Simulation summary

Task: estimate the PBE+D3(BJ) result for a sheet of GaS (space group R3m) (2 layers).
Answer: mean nearest-neighbour distance 2.342 Å, thickness between the outermost atoms 12.34 Å and average spacing between adjacent layers 7.699 Å

Task: estimate the r²SCAN+D3(BJ)+SOC result for monoclinic ZrSnSe₄ (space group P2/m).
Answer: near-Fermi-level density of states (DOS, window half-width ≈ 0.2 eV) 0.169 states/eV per atom